Calculated properties

We ran r2SCAN on Ge5Te6 (space group Cc) and found that its density is 5.02 g/cm³, its energy above competing phases is 119 meV/atom and its cohesive energy is 2.94 eV/atom.

We ran r2SCAN+U on FeIr3O6 (space group R3) and found that its density is 11.16 g/cm³ and its energy above competing phases is 281 meV/atom.

When CaMgSn2S4 (space group R3m) is calculated with r2SCAN+rVV10, the density is 4.00 g/cm³ and the cohesive energy is 4.12 eV/atom.

We ran r2SCAN on Ni4Zn3Al (space group I4/mmm) and found that its density is 8.18 g/cm³, its energy above competing phases is 7 meV/atom, its cohesive energy is 3.66 eV/atom and its states at Fermi level is 0.31 per eV per atom.

We ran r2SCAN on GeSiO4 (space group P2/c) and found that its density is 5.45 g/cm³, its energy above competing phases is 124 meV/atom and its cohesive energy is 5.61 eV/atom.

When Li0.5Al2.5S4 (alloy, spinel, Fd-3m) is measured, the density is 2.65 g/cm³ (X-ray density). When LiAl5S8 (space group Pmma) is calculated with r2SCAN, the density is 2.62 g/cm³, the energy above competing phases is -3 meV/atom and the cohesive energy is 4.40 eV/atom.

When GaAl6 (space group Pbcm) is calculated with r2SCAN, the density is 3.20 g/cm³, the energy above competing phases is 130 meV/atom, the cohesive energy is 3.35 eV/atom and the states at Fermi level is 0.36 per eV per atom.

We ran optB86b-vdW on Y4N3 (space group R-3m) and found that its density is 5.52 g/cm³, its energy above competing phases is 5 meV/atom and its states at Fermi level is 0.21 per eV per atom.

We ran r2SCAN on CsUO3 (space group Pm-3m) and found that its density is 8.24 g/cm³, its energy above competing phases is -12 meV/atom and its cohesive energy is 6.04 eV/atom.

When CoNi3Be5 (space group P-31m) is calculated with r2SCAN, the density is 6.04 g/cm³, the energy above competing phases is 22 meV/atom, the cohesive energy is 4.56 eV/atom and the states at Fermi level is 0.34 per eV per atom.

As measured, LiSi (I41/a) has a density of 1.852 g/cm³. When lithium monosilicide (LiSi) (space group I41/a) is calculated with r2SCAN, the density is 1.87 g/cm³, the cohesive energy is 3.33 eV/atom and the states at Fermi level is 0.007 per eV per atom.

When Hf14Zr2C9 (space group R-3m) is calculated with r2SCAN, the density is 11.64 g/cm³, the energy above competing phases is 19 meV/atom, the cohesive energy is 7.63 eV/atom and the states at Fermi level is 0.32 per eV per atom.

We ran r2SCAN on Ra4Pb3Sn (space group Pmm2) and found that its density is 7.64 g/cm³, its energy above competing phases is 3 meV/atom, its cohesive energy is 2.87 eV/atom and its states at Fermi level is 0.28 per eV per atom.

We ran r2SCAN+rVV10 on Nb3Sb2Te5 (space group I-43m) and found that its density is 8.06 g/cm³, its energy above competing phases is -22 meV/atom and its cohesive energy is 4.34 eV/atom.

When AgGa2Si2AsP4 (space group C2) is calculated with r2SCAN, the density is 4.14 g/cm³, the energy above competing phases is 36 meV/atom and the cohesive energy is 3.69 eV/atom.

When MgGa5N6 (space group P31m) is calculated with r2SCAN, the density is 5.44 g/cm³, the energy above competing phases is 121 meV/atom, the cohesive energy is 4.27 eV/atom and the states at Fermi level is 0.37 per eV per atom.